- rhombohedral CdPb₄STe₄ in R3̄m, (112̄0) face, film 4.4 angstroms in thickness: PBEsol electron affinity 3.6 eV
- orthorhombic tin zinc oxide (Sn₃ZnO₄) in Amm2, atomically thin sheet, 1 monolayer: HSE06+D3 (remark: doubtful) electron affinity 2.0 eV
- YAlO3, (010) film, about 11 Å thick (on the ordered crystal's own axes), with S for the outermost O: vdW-DF3-opt1 electron affinity 4.6 eV
- CdSiPAs in Cc, (010) surface, 4.1 Å film: r2SCAN electron affinity 4.3 eV